First-principles data

formula & space group & case & functional & remark & result \\
\hline
Cu2HgSnS4 & I-42m & - & PBEsol & without LO-TO splitting & top optical phonon 337 cm⁻¹ \\
monoclinic Bi$_2$CuF$_8$ & No. 12 & - & r2SCAN+rVV10 & - & volume 14.0 Å³ per atom \\
cubic BiInMg & No. 216 & - & LDA & without LO-TO splitting & top optical phonon 201 cm⁻¹ \\
monoclinic Ge$_4$S$_2$SeTe & No. 8 & - & PBEsol & - & theoretical band gap 0.19 eV \\
tetragonal Al$_2$CaCu$_4$ & No. 139 & on the lattice of CaMg2Cu4 & r²SCAN & - & theoretical band gap 0.00 eV \\
NaMgAuF6 & P312 & - & vdW-DF-C09 & doubtful: the cells may be in different spin or electronic states, so their differences needn't come from the stated change & theoretical band gap 0.00 eV \\
hexagonal BiLiMg & No. 186 & - & LDA & - & volume 24.3 Å³ per atom \\
orthorhombic silver copper sulfide (AgCuS) & No. 63 & - & r²SCAN & - & energy of formation -0.19 eV per atom \\